{"compound": "pristine monoclinic HfO₂(001)", "system": "surface Hf atom (bonded to 4 O and 2 H, and to Si of the adsorbate; 0.8 Å below the adsorbate-free surface's top heavy atom) beside intact adsorbed SiH4, coverage 0.95 per nm²", "method": "PBEsol ΔSCF on r²SCAN+rVV10 geometries", "remark": "its lab check passed, but had no case like this; the surface is metastable, as it has a lower form; its calibration, in a metal, may not carry over; at best metastable, as a reacted form is lower; a bond of the surface opens; less sure for a transition metal in a compound", "Hf 4f7/2 BE (vs. E_vac of the adsorbate-free surface, one-point calibration to experiment) [eV]": 21.68}